First-principles data

When BaGa2GeS6 [P1] is calculated with DFT-r2SCAN, the calculated density is 3.80 g/cc, the E_compound − E_competing phases is -9 meV/atom and the E_coh per atom is 4.03 eV atom⁻¹. Experimentally, BaGa2GeS6 (trigonal, R3) has a density of 3.902 g/cm³ (calculated from lattice parameters, X-ray).